Relaxed structures from a DFT study of these cases:
- MoCl5 adsorbed on a full inhibitor layer of butanal (bound by butanal → C4H7O* + ½ H2; 5.4 per nm²) on bare Pt(111)
- the reaction MoCl5 → MoCl4* + Cl* at a full inhibitor layer of butanal (bound by butanal → C4H7O* + ½ H2; 5.4 per nm²) on bare Pt(111)
- the reaction [C4H7O]* + MoCl5 → Cl* + [C4H7O]MoCl4* at a full inhibitor layer of butanal (bound by butanal → C4H7O* + ½ H2; 5.4 per nm²) on bare Pt(111)
- MoCl5 adsorbed on a full inhibitor layer of butanal (bound by butanal → C4H7O* + ½ H2; 5.4 per nm²), less one molecule per cell, on bare Pt(111)

They can include metastable forms and reference structures, such as a clean host or a free molecule. Learned potentials proposed many of the starting structures, and made any amorphous part.

A slab (C32Cl5H56MoO8Pt100, net moment 1.1 μB), relaxed in r2SCAN+rVV10 with the first 50 atoms held:
202
Lattice="13.878 0 0 -6.939 12.0187 0 0 0 30" pbc="T T F"
Pt 0 1.602 6
Pt 2.776 1.602 6
Pt 5.551 1.602 6
Pt 8.327 1.602 6
Pt 11.102 1.602 6
Pt -1.388 4.006 6
Pt 1.388 4.006 6
Pt 4.163 4.006 6
Pt 6.939 4.006 6
Pt 9.715 4.006 6
Pt -2.776 6.41 6
Pt 0 6.41 6
Pt 2.776 6.41 6
Pt 5.551 6.41 6
Pt 8.327 6.41 6
Pt -4.163 8.814 6
Pt -1.388 8.814 6
Pt 1.388 8.814 6
Pt 4.163 8.814 6
Pt 6.939 8.814 6
Pt -5.551 11.217 6
Pt -2.776 11.217 6
Pt 0 11.217 6
Pt 2.776 11.217 6
Pt 5.551 11.217 6
Pt 1.388 0.801 8.266
Pt 4.163 0.801 8.266
Pt 6.939 0.801 8.266
Pt 9.715 0.801 8.266
Pt 12.49 0.801 8.266
Pt 0 3.205 8.266
Pt 2.776 3.205 8.266
Pt 5.551 3.205 8.266
Pt 8.327 3.205 8.266
Pt 11.102 3.205 8.266
Pt -1.388 5.609 8.266
Pt 1.388 5.609 8.266
Pt 4.163 5.609 8.266
Pt 6.939 5.609 8.266
Pt 9.715 5.609 8.266
Pt -2.776 8.012 8.266
Pt 0 8.012 8.266
Pt 2.776 8.012 8.266
Pt 5.551 8.012 8.266
Pt 8.327 8.012 8.266
Pt -4.163 10.416 8.266
Pt -1.388 10.416 8.266
Pt 1.388 10.416 8.266
Pt 4.163 10.416 8.266
Pt 6.939 10.416 8.266
Pt 5.558 0.002 10.544
Pt 8.381 0.013 10.491
Pt -1.358 2.388 10.524
Pt 4.239 2.369 10.524
Pt 6.993 2.397 10.532
Pt -2.735 4.79 10.499
Pt 5.604 4.789 10.486
Pt 8.401 4.77 10.526
Pt -1.348 7.206 10.478
Pt 1.436 7.171 10.497
Pt 4.205 7.181 10.549
Pt 6.957 7.2 10.488
Pt 9.707 7.218 10.522
Pt 0.019 9.601 10.471
Pt 2.855 9.605 10.474
Pt 5.598 9.612 10.507
Pt -4.14 12 10.511
Pt 11.153 0.001 10.584
Pt 1.408 2.397 10.554
Pt 9.767 2.391 10.616
Pt 0.046 4.778 10.617
Pt 2.794 4.785 10.559
Pt -5.48 9.636 10.59
Pt -2.736 9.594 10.597
Pt -6.884 11.997 10.59
Pt 2.906 1.611 12.749
Pt 4.226 3.946 12.728
Pt -2.656 6.443 12.707
Pt 1.491 8.8 12.656
Pt 7.04 8.774 12.744
Pt 0.085 11.194 12.693
Pt 0.116 1.639 12.848
Pt 8.506 1.687 12.835
Pt 7.003 4.021 12.831
Pt -1.241 4.074 12.833
Pt 0.107 6.409 12.828
Pt 8.435 6.411 12.759
Pt -2.656 11.199 12.841
Pt 2.877 11.197 12.768
Pt 5.59 6.332 12.861
Pt 2.874 6.403 12.888
Pt -1.252 8.815 12.915
Pt 4.268 8.766 12.897
Pt 5.738 11.128 12.867
Pt 11.253 1.548 12.958
Pt 5.715 1.583 13.014
Pt 9.875 4.038 12.982
Pt -4.073 8.757 13
Pt -5.374 11.24 13.04
Pt 1.521 3.992 13.093
C 6.576 5.308 14.42
O 7.597 6.005 14.742
C -0.787 8.301 14.749
C 6.572 1.373 14.767
O 7.812 1.487 14.837
C 11.898 1.514 14.795
C 10.613 4.287 14.777
C -4.583 11.585 14.807
O -2.029 4.245 14.886
O -0.263 7.198 14.915
C -4.014 8.107 14.862
O -3.364 11.347 14.917
O -0.764 1.665 14.954
C 1.869 3.781 15.04
Cl 2.275 10.448 14.981
H 5.182 3.851 15.122
O -3.222 7.229 15.161
Cl 2.774 6.88 15.313
Cl 5.71 10.696 15.252
O 2.882 3.237 15.406
C 5.696 4.733 15.513
Mo 4.173 8.856 15.458
H 8.276 9.415 15.492
H 0.352 5.176 15.636
H 0.924 0.829 15.695
H 4.905 5.466 15.696
H -2.012 9.71 15.714
H 5.173 0.225 15.823
H 10.465 0.363 15.792
H 9.136 5.361 15.78
H -0.299 10.003 15.832
H 10.199 2.056 15.911
H 8.174 7.745 15.949
C 8.868 8.59 15.88
C -1.061 9.213 15.909
C 1.619 0.054 16.016
C 5.844 1.06 16.035
C 10.99 1.307 15.966
H 0.051 3.504 16.005
C 0.831 4.275 16.017
C 9.789 4.517 16.002
H 9.097 3.673 16.101
H 5.168 1.899 16.238
H -5.971 11.252 16.338
Cl 5.786 7.661 16.554
H 7.05 3.55 16.695
C 6.405 4.423 16.825
H 3.043 1.415 16.86
H 0.528 11.983 16.926
H 7.057 5.256 17.092
H -2.596 5.601 17.067
C 2.475 0.54 17.18
C 6.759 0.747 17.218
H -1.518 7.566 17.204
H 1.013 7.776 17.19
H -3.767 9.761 17.186
C 11.679 1.296 17.325
C 10.595 4.775 17.266
C -1.018 8.536 17.28
C -4.406 8.876 17.252
H 12.326 0.418 17.386
H 12.331 2.17 17.415
C 1.381 4.472 17.428
H 2.091 5.303 17.422
H 7.37 1.621 17.461
H 11.216 3.911 17.503
H -3.754 8.045 17.529
H -3.739 11.795 17.466
Cl 3.553 9.687 17.614
H 4.669 3.416 17.673
H 1.946 3.587 17.727
C 0.383 8.384 17.841
C 5.396 4.187 17.941
H 0.868 9.355 17.944
H -1.62 9.139 17.965
H 7.656 9.807 18.02
H 0.842 1.639 18.092
H 4.835 5.102 18.142
H -0.338 5.604 18.11
H 9.096 6.009 18.233
H -1.545 11.42 18.228
C 8.409 9.077 18.324
C 5.966 0.308 18.439
H 10.027 0.378 18.372
C 1.593 0.896 18.37
H 10.005 2.147 18.417
C 0.262 4.747 18.421
C 9.689 5.115 18.441
C 10.655 1.268 18.45
H -0.41 3.888 18.509
H 7.874 8.148 18.527
H 1.062 0.019 18.747
H 8.988 4.303 18.656
H 5.258 1.079 18.754
H 0.365 7.914 18.826
H 5.891 3.881 18.866
H 2.184 1.309 19.189
H 6.629 0.093 19.278
H 10.271 5.301 19.345
H -5.017 9.421 19.257
H 11.142 1.249 19.426
H 0.662 4.961 19.414

A slab (C32H56O8Pt100), relaxed in r2SCAN+rVV10 with the first 50 atoms held:
196
Lattice="13.878 0 0 -6.939 12.0187 0 0 0 27.5" pbc="T T F"
Pt 0 1.602 6
Pt 2.776 1.602 6
Pt 5.551 1.602 6
Pt 8.327 1.602 6
Pt 11.102 1.602 6
Pt -1.388 4.006 6
Pt 1.388 4.006 6
Pt 4.163 4.006 6
Pt 6.939 4.006 6
Pt 9.715 4.006 6
Pt -2.776 6.41 6
Pt 0 6.41 6
Pt 2.776 6.41 6
Pt 5.551 6.41 6
Pt 8.327 6.41 6
Pt -4.163 8.814 6
Pt -1.388 8.814 6
Pt 1.388 8.814 6
Pt 4.163 8.814 6
Pt 6.939 8.814 6
Pt -5.551 11.217 6
Pt -2.776 11.217 6
Pt 0 11.217 6
Pt 2.776 11.217 6
Pt 5.551 11.217 6
Pt 1.388 0.801 8.266
Pt 4.163 0.801 8.266
Pt 6.939 0.801 8.266
Pt 9.715 0.801 8.266
Pt 12.49 0.801 8.266
Pt 0 3.205 8.266
Pt 2.776 3.205 8.266
Pt 5.551 3.205 8.266
Pt 8.327 3.205 8.266
Pt 11.102 3.205 8.266
Pt -1.388 5.609 8.266
Pt 1.388 5.609 8.266
Pt 4.163 5.609 8.266
Pt 6.939 5.609 8.266
Pt 9.715 5.609 8.266
Pt -2.776 8.012 8.266
Pt 0 8.012 8.266
Pt 2.776 8.012 8.266
Pt 5.551 8.012 8.266
Pt 8.327 8.012 8.266
Pt -4.163 10.416 8.266
Pt -1.388 10.416 8.266
Pt 1.388 10.416 8.266
Pt 4.163 10.416 8.266
Pt 6.939 10.416 8.266
Pt 11.174 0.017 10.528
Pt 1.419 2.416 10.514
Pt 4.238 2.386 10.526
Pt 6.986 2.379 10.499
Pt -2.74 4.795 10.515
Pt 2.794 4.771 10.532
Pt 5.594 4.814 10.524
Pt 8.401 4.768 10.518
Pt -4.137 7.226 10.494
Pt -1.347 7.189 10.514
Pt 1.43 7.166 10.5
Pt 4.214 7.179 10.537
Pt 6.957 7.198 10.505
Pt 0.025 9.576 10.497
Pt 2.831 9.597 10.462
Pt 5.601 9.612 10.486
Pt -6.864 11.995 10.534
Pt -4.124 11.994 10.506
Pt 1.432 12.012 10.487
Pt -1.377 2.394 10.565
Pt 9.761 2.367 10.624
Pt 0.027 4.774 10.623
Pt -5.471 9.615 10.586
Pt -2.724 9.585 10.619
Pt -1.373 11.998 10.556
Pt 2.858 1.618 12.721
Pt 7.009 3.999 12.748
Pt -2.696 6.404 12.746
Pt 8.346 6.366 12.728
Pt 1.551 8.791 12.742
Pt 0.134 11.153 12.726
Pt 2.876 11.151 12.729
Pt 0.077 1.576 12.761
Pt 8.456 1.586 12.84
Pt 4.244 3.995 12.784
Pt 0.114 6.374 12.843
Pt 2.877 6.404 12.795
Pt 4.265 8.794 12.789
Pt 7.005 8.809 12.764
Pt -2.671 11.181 12.85
Pt 5.655 11.151 12.801
Pt 5.658 1.584 12.907
Pt -1.31 3.995 12.879
Pt 9.792 3.986 12.935
Pt -1.234 8.788 12.924
Pt 1.497 3.975 13.034
Pt 5.615 6.389 13
Pt -4.104 8.715 13.001
Pt -5.44 11.207 12.963
Pt 11.215 1.472 13.077
C 6.345 1.574 14.72
C -4.752 11.603 14.741
C 10.44 4.107 14.768
C -3.964 7.99 14.823
C -0.703 8.356 14.754
O 7.572 1.497 14.902
O -2.221 4.187 14.944
C 6.003 6.417 14.934
C 11.41 1.133 15.025
C 1.831 3.959 14.979
O -3.272 6.991 15.012
O -0.198 7.263 15.004
O -3.535 11.479 14.958
H 2.634 12.001 15.039
O 7.153 6.447 15.32
H 0.543 0.714 15.426
O 2.941 3.765 15.424
H -0.008 4.938 15.402
H 4.724 10.549 15.456
H 4.47 2.08 15.57
H 4.105 7.12 15.589
H 8.183 8.869 15.638
H -0.191 10.194 15.586
C 10.388 0.245 15.718
O 12.327 1.595 15.658
H 8.754 4.878 15.748
H -1.888 9.848 15.681
C 1.258 -0.001 15.847
H 8.92 3.148 15.837
H 4.36 5.408 15.769
C -0.904 9.391 15.828
C 5.427 1.676 15.9
H 0.063 3.273 15.879
C 9.489 4.083 15.923
C 0.645 4.204 15.873
C 4.849 6.38 15.909
H 2.468 9.655 15.859
C -4.676 8.65 15.976
H -4.189 9.62 16.117
H -6.29 11.135 16.089
H 5.232 0.646 16.227
C 4.117 10.996 16.255
H 9.964 0.834 16.542
H 6.31 3.49 16.63
C 3.07 9.99 16.712
H 2.501 1.464 16.791
C 6.023 2.511 17.031
C 1.948 0.566 17.081
H 8.679 6.928 17.137
H 4.799 11.263 17.068
H 1.622 5.574 17.188
H 3.54 9.111 17.156
C 10.167 4.216 17.28
C 1.039 4.653 17.273
H 10.716 5.161 17.302
C 9.207 7.871 17.283
C -0.715 8.89 17.252
H 6.944 2.039 17.382
H 10.915 3.425 17.386
C 5.295 6.582 17.354
H -1.365 8.026 17.417
H 0.31 8.531 17.38
H 5.765 7.566 17.451
H 2.397 10.424 17.457
H -4.247 11.872 17.453
H 6.078 5.854 17.586
H -3.643 7.624 17.56
H 1.695 3.909 17.735
H -0.845 5.632 17.664
H 0.174 1.586 17.795
H 4.112 3.145 17.816
C -0.189 4.896 18.136
H 3.342 7.145 18.129
H 7.527 8.969 18.111
H -2.067 10.334 18.139
H -0.383 10.86 18.101
C 0.937 0.899 18.169
C 5.034 2.68 18.174
H -0.765 3.978 18.267
H 8.394 4.928 18.311
H 3.721 5.435 18.3
C 4.147 6.438 18.342
C -1.033 9.993 18.252
C 9.162 4.157 18.421
C 8.546 8.685 18.388
H 8.654 3.191 18.451
H -6.516 12.016 18.516
H 4.771 1.713 18.613
H -4.778 9.606 18.587
H 1.421 1.361 19.031
H 5.447 3.309 18.966
H 0.088 5.268 19.125
H 8.491 8.12 19.321
H -0.904 9.652 19.28
H 9.652 4.308 19.385
H 4.485 6.618 19.364

A slab (C32Cl5H56MoO8Pt100, net moment 1.2 μB), relaxed in r2SCAN+rVV10 with the first 50 atoms held:
202
Lattice="13.878 0 0 -6.939 12.0187 0 0 0 30" pbc="T T F"
Pt 0 1.602 6
Pt 2.776 1.602 6
Pt 5.551 1.602 6
Pt 8.327 1.602 6
Pt 11.102 1.602 6
Pt -1.388 4.006 6
Pt 1.388 4.006 6
Pt 4.163 4.006 6
Pt 6.939 4.006 6
Pt 9.715 4.006 6
Pt -2.776 6.41 6
Pt 0 6.41 6
Pt 2.776 6.41 6
Pt 5.551 6.41 6
Pt 8.327 6.41 6
Pt -4.163 8.814 6
Pt -1.388 8.814 6
Pt 1.388 8.814 6
Pt 4.163 8.814 6
Pt 6.939 8.814 6
Pt -5.551 11.217 6
Pt -2.776 11.217 6
Pt 0 11.217 6
Pt 2.776 11.217 6
Pt 5.551 11.217 6
Pt 1.388 0.801 8.266
Pt 4.163 0.801 8.266
Pt 6.939 0.801 8.266
Pt 9.715 0.801 8.266
Pt 12.49 0.801 8.266
Pt 0 3.205 8.266
Pt 2.776 3.205 8.266
Pt 5.551 3.205 8.266
Pt 8.327 3.205 8.266
Pt 11.102 3.205 8.266
Pt -1.388 5.609 8.266
Pt 1.388 5.609 8.266
Pt 4.163 5.609 8.266
Pt 6.939 5.609 8.266
Pt 9.715 5.609 8.266
Pt -2.776 8.012 8.266
Pt 0 8.012 8.266
Pt 2.776 8.012 8.266
Pt 5.551 8.012 8.266
Pt 8.327 8.012 8.266
Pt -4.163 10.416 8.266
Pt -1.388 10.416 8.266
Pt 1.388 10.416 8.266
Pt 4.163 10.416 8.266
Pt 6.939 10.416 8.266
Pt 5.559 0.003 10.543
Pt 8.381 0.013 10.49
Pt -1.361 2.389 10.525
Pt 4.24 2.37 10.524
Pt 6.994 2.398 10.533
Pt -2.736 4.791 10.502
Pt 5.604 4.789 10.485
Pt 8.402 4.769 10.527
Pt -1.351 7.205 10.479
Pt 1.435 7.171 10.498
Pt 4.206 7.182 10.549
Pt 6.957 7.199 10.488
Pt 9.708 7.218 10.52
Pt 0.017 9.601 10.47
Pt 2.856 9.605 10.473
Pt 5.599 9.613 10.507
Pt -4.14 12.002 10.511
Pt 11.151 0.002 10.584
Pt 1.407 2.398 10.552
Pt 9.765 2.392 10.615
Pt 0.045 4.777 10.618
Pt 2.792 4.784 10.56
Pt -5.481 9.637 10.59
Pt -2.738 9.594 10.596
Pt -6.886 11.998 10.589
Pt 2.905 1.612 12.75
Pt 4.227 3.947 12.726
Pt -2.659 6.444 12.71
Pt 1.493 8.8 12.656
Pt 7.04 8.776 12.744
Pt 0.085 11.195 12.691
Pt 0.114 1.637 12.848
Pt 8.505 1.689 12.835
Pt 7.003 4.023 12.831
Pt -1.243 4.072 12.837
Pt 0.106 6.406 12.828
Pt 8.43 6.411 12.759
Pt -2.653 11.199 12.839
Pt 2.878 11.2 12.77
Pt 5.588 6.334 12.861
Pt 2.874 6.4 12.887
Pt -1.25 8.815 12.912
Pt 4.268 8.769 12.893
Pt 5.739 11.129 12.866
Pt 11.251 1.548 12.959
Pt 5.716 1.584 13.013
Pt 9.874 4.04 12.984
Pt -4.076 8.758 12.996
Pt -5.372 11.243 13.037
Pt 1.52 3.989 13.097
C 6.564 5.321 14.421
O 7.59 6.009 14.747
C -0.784 8.3 14.744
C 6.572 1.375 14.766
O 7.813 1.487 14.837
C 11.892 1.51 14.798
C 10.608 4.283 14.781
C -4.578 11.596 14.803
O -2.034 4.241 14.892
O -0.261 7.196 14.91
C -4.013 8.105 14.856
O -3.362 11.347 14.918
O -0.772 1.663 14.961
C 1.862 3.763 15.045
Cl 2.261 10.428 14.98
H 5.165 3.863 15.112
O -3.227 7.218 15.147
Cl 5.707 10.692 15.249
Cl 2.775 6.872 15.307
O 2.858 3.191 15.414
C 5.681 4.74 15.511
Mo 4.172 8.851 15.459
H 8.32 9.454 15.506
H 0.349 5.171 15.627
H 1.007 0.928 15.66
H 4.894 5.475 15.699
H -2.011 9.704 15.714
H 5.17 0.23 15.82
H 10.465 0.346 15.788
H 9.117 5.345 15.777
H -0.301 10.004 15.827
H 10.179 2.036 15.901
H 8.161 7.781 15.933
C 8.885 8.603 15.879
C -1.058 9.211 15.906
C 1.622 0.094 15.997
C 5.841 1.065 16.032
C 10.979 1.296 15.963
H 0.049 3.504 16.019
C 0.829 4.276 16.018
C 9.78 4.51 16.004
H 9.096 3.659 16.105
H 5.164 1.905 16.23
H -6.047 11.348 16.277
Cl 5.791 7.666 16.558
H 7.034 3.544 16.68
C 6.391 4.417 16.819
H 3.105 1.338 16.916
H 0.522 11.993 16.934
H 7.045 5.247 17.091
H -2.623 5.615 17.07
C 2.463 0.503 17.2
C 6.749 0.755 17.22
H -1.509 7.563 17.202
H 1.022 7.769 17.171
H -3.703 9.702 17.196
C 11.66 1.297 17.326
C 10.578 4.782 17.27
C -1.007 8.531 17.276
C -4.384 8.85 17.257
H 12.311 0.422 17.396
H 12.308 2.174 17.414
C 1.38 4.491 17.426
H 2.073 5.336 17.415
H 7.355 1.631 17.47
H 11.21 3.926 17.512
H -3.774 7.987 17.534
H -3.821 11.705 17.508
Cl 3.564 9.696 17.613
H 4.646 3.417 17.657
H 1.963 3.619 17.728
C 0.397 8.377 17.827
C 5.383 4.175 17.935
H 0.884 9.347 17.93
H -1.603 9.134 17.967
H 7.719 9.866 18.005
H 0.868 1.701 18.05
H -0.363 5.589 18.101
H 4.834 5.094 18.152
H 9.053 5.995 18.223
H -1.561 11.423 18.214
C 8.435 9.103 18.32
C 5.946 0.312 18.434
H 10.01 0.375 18.373
C 1.557 0.911 18.356
C 10.63 1.271 18.446
H 9.973 2.144 18.399
C 0.258 4.749 18.42
C 9.663 5.114 18.44
H -0.393 3.876 18.518
H 7.856 8.201 18.526
H 0.955 0.069 18.705
H 5.233 1.08 18.743
H 8.978 4.291 18.662
H 0.385 7.904 18.811
H 5.878 3.849 18.853
H 2.139 1.282 19.202
H 6.601 0.097 19.279
H 10.24 5.321 19.344
H -4.983 9.434 19.254
H 11.112 1.267 19.425
H 0.655 4.984 19.41

A slab (C32Cl5H56MoO8Pt100, net moment 2.2 μB), relaxed in r2SCAN+rVV10 with the first 50 atoms held:
202
Lattice="13.878 0 0 -6.939 12.0187 0 0 0 30" pbc="T T F"
Pt 0 1.602 6
Pt 2.776 1.602 6
Pt 5.551 1.602 6
Pt 8.327 1.602 6
Pt 11.102 1.602 6
Pt -1.388 4.006 6
Pt 1.388 4.006 6
Pt 4.163 4.006 6
Pt 6.939 4.006 6
Pt 9.715 4.006 6
Pt -2.776 6.41 6
Pt 0 6.41 6
Pt 2.776 6.41 6
Pt 5.551 6.41 6
Pt 8.327 6.41 6
Pt -4.163 8.814 6
Pt -1.388 8.814 6
Pt 1.388 8.814 6
Pt 4.163 8.814 6
Pt 6.939 8.814 6
Pt -5.551 11.217 6
Pt -2.776 11.217 6
Pt 0 11.217 6
Pt 2.776 11.217 6
Pt 5.551 11.217 6
Pt 1.388 0.801 8.266
Pt 4.163 0.801 8.266
Pt 6.939 0.801 8.266
Pt 9.715 0.801 8.266
Pt 12.49 0.801 8.266
Pt 0 3.205 8.266
Pt 2.776 3.205 8.266
Pt 5.551 3.205 8.266
Pt 8.327 3.205 8.266
Pt 11.102 3.205 8.266
Pt -1.388 5.609 8.266
Pt 1.388 5.609 8.266
Pt 4.163 5.609 8.266
Pt 6.939 5.609 8.266
Pt 9.715 5.609 8.266
Pt -2.776 8.012 8.266
Pt 0 8.012 8.266
Pt 2.776 8.012 8.266
Pt 5.551 8.012 8.266
Pt 8.327 8.012 8.266
Pt -4.163 10.416 8.266
Pt -1.388 10.416 8.266
Pt 1.388 10.416 8.266
Pt 4.163 10.416 8.266
Pt 6.939 10.416 8.266
Pt 8.357 0.022 10.488
Pt 11.136 0.04 10.521
Pt 1.4 2.427 10.505
Pt 4.231 2.369 10.519
Pt 6.975 2.384 10.511
Pt 12.476 2.397 10.52
Pt 0.016 4.793 10.525
Pt 2.781 4.789 10.489
Pt 5.577 4.81 10.492
Pt 8.377 4.781 10.509
Pt -1.375 7.21 10.544
Pt 1.416 7.223 10.49
Pt 4.218 7.199 10.518
Pt 0.031 9.58 10.522
Pt 2.796 9.618 10.501
Pt 5.576 9.623 10.463
Pt -6.891 12.004 10.527
Pt -4.154 11.998 10.491
Pt -1.394 11.981 10.546
Pt 11.103 4.802 10.572
Pt -4.123 7.221 10.598
Pt 6.984 7.178 10.557
Pt -5.5 9.616 10.572
Pt -2.765 9.578 10.616
Pt 9.738 2.406 10.666
Pt 2.811 1.624 12.712
Pt 4.172 3.961 12.732
Pt 6.948 3.998 12.73
Pt 2.827 6.41 12.718
Pt 6.912 8.849 12.726
Pt 0.115 11.192 12.707
Pt 2.86 11.23 12.737
Pt 0.034 1.619 12.753
Pt -1.307 3.99 12.79
Pt 0.106 6.4 12.753
Pt 8.308 6.409 12.792
Pt 4.233 8.829 12.762
Pt -2.735 11.235 12.819
Pt 5.59 11.221 12.781
Pt 5.631 1.584 12.93
Pt 8.448 1.623 12.877
Pt -2.624 6.414 12.892
Pt 1.505 8.796 12.934
Pt -1.31 8.856 12.884
Pt -5.523 11.278 12.947
Pt 1.464 4.003 12.976
Pt 5.535 6.385 12.964
Pt 11.191 1.616 13.083
Pt 9.738 4.047 13.053
Pt -4.22 8.76 13.075
C 6.344 1.499 14.746
C -4.781 11.663 14.721
C 9.19 4.71 14.813
C 5.546 5.718 14.822
O 8.652 5.831 14.82
O 7.578 1.473 14.894
C 1.953 4.06 14.904
C 1.848 8.538 14.89
O -3.571 11.451 14.885
C 11.533 1.682 15.032
C -4.565 8.641 14.999
O 6.133 4.68 15.068
H 7.333 9.45 15.092
O 3.113 3.932 15.229
Cl -0.969 9.442 15.213
H 3.335 9.918 15.166
Cl -1.985 6.145 15.299
H 1.747 10.611 15.326
H 4.562 11.625 15.331
O 1.746 7.443 15.369
H 7.464 7.739 15.403
H 0.796 1.036 15.523
O 12.06 2.65 15.518
H -0.008 3.663 15.553
H 3.724 6.41 15.554
C 7.935 8.703 15.627
C 2.355 9.754 15.633
H 4.574 2.089 15.717
H 0.502 5.31 15.709
H 10.03 0.422 15.802
H 5.026 7.528 15.805
O -3.651 8.501 15.821
C 1.331 0.144 15.878
C 11.123 0.487 15.865
C 5.442 1.461 15.936
C 0.835 4.277 15.871
C 4.77 6.465 15.876
H 5.063 0.431 15.985
H 9.096 2.945 15.985
C 9.327 4.004 16.13
H -6.396 11.421 16.055
H 10.393 4.059 16.379
H 2.766 1.308 16.947
H 7.426 4.594 16.903
Mo -2.042 8.044 16.901
C 2.169 0.411 17.125
H 6.568 2.847 17.105
C 7.956 8.955 17.133
H 6.091 10.068 17.136
C 6.125 1.86 17.239
C 8.467 4.652 17.215
H 4.734 4.812 17.221
C 2.464 9.627 17.155
C 11.624 0.532 17.306
H 12.699 0.727 17.294
C 1.193 4.041 17.335
H 8.717 5.712 17.26
C 4.927 5.886 17.279
H -4.051 11.618 17.253
H 6.944 1.166 17.443
H 1.791 3.131 17.426
H 2.223 8.607 17.447
H -5.255 9.791 17.358
H 3.505 9.791 17.448
H 5.915 8.362 17.53
H 5.964 5.998 17.612
H 8.391 8.092 17.642
H 0.504 10.415 17.639
H 1.782 11.633 17.606
H 1.823 4.858 17.691
C 6.559 9.23 17.661
H 4.559 11.551 17.728
H 11.061 2.556 17.84
Cl -0.027 7.426 17.788
H -0.669 3.079 17.859
H 2.953 6.516 17.92
C 1.551 10.601 17.883
H -0.687 4.822 18.091
H 9.851 1.339 18.243
C 10.922 1.538 18.198
H 4.326 2.572 18.222
C -0.067 3.93 18.182
Cl -2.242 9.978 18.217
H 0.637 1.383 18.335
C 3.981 6.53 18.284
C 1.351 0.562 18.396
C 5.152 1.88 18.409
Cl -3.201 6.807 18.481
H 4.237 7.572 18.481
H 4.732 0.889 18.59
H 8.355 2.985 18.609
C 8.64 4.038 18.593
H -6.145 11.667 18.616
H 6.576 9.47 18.726
H 9.671 4.118 18.94
H 1.656 10.511 18.966
H 2.008 0.759 19.246
H 11.311 1.491 19.217
H 0.177 3.798 19.238
H 4.011 5.997 19.236
H 5.656 2.205 19.321
H 8.01 4.562 19.315
